DFT results

We ran DFT (r2SCAN) on the zinc copper indium sulfide ZnCu2In2S5 (space group P1, No. 1) and found that its enthalpy of formation is -0.7 eV per atom.
We ran SG4 on Cd3ZnSe4 (space group C2/m) (remark: doubtful: it includes the strain energy of another functional's geometry) and found that its enthalpy of formation is -0.4 eV per atom.
We ran PBEsol+D3(BJ) on Ca5BiPO2 (space group Cm, No. 8) (remark: doubtful: it includes the strain energy of another functional's geometry) and found that its enthalpy of formation is -2.0 eV per atom.
We ran RPA@PBEsol on intermetallic CoIrAl (space group F-43m, No. 216) (remark: doubtful: it includes the strain energy of another functional's geometry) and found that its enthalpy of formation is -0.1 eV per atom.
When the chromium tin phosphide Cr6SnP (space group Pm-3, No. 200) is calculated with vdW-DF-cx, the enthalpy of formation is 0.0 eV per atom.
We ran hybrid DFT (HSE06) on intermetallic MnAuNiAl (space group Pmmm, No. 47) (remark: not the ground state; doubtful: it relaxed to a cell whose proportions differ from the given one's by over 8%) and found that its enthalpy of formation is -0.4 eV per atom.
We ran SOGGA on TaRuCoGa (space group P-43m) (remark: doubtful: it includes the strain energy of another functional's geometry) and found that its enthalpy of formation is -0.4 eV per atom.
When the niobium palladium sulfide Nb2PdS4 (space group C2/m, No. 12) is calculated with DFT (PBEsol), the enthalpy of formation is -1.0 eV per atom.